| Crystal | Space group | Case | Method | Ionization potential [eV] |
|---|---|---|---|---|
| zirconium disulfide | - | Se dopant on a S site in a sheet, doped with 5.56% selenium | r2SCAN+rVV10 | 6.74 |
| InCrO2(11-20) surface | R-3m | film 9.0 angstroms in thickness | MVS | 3.88 |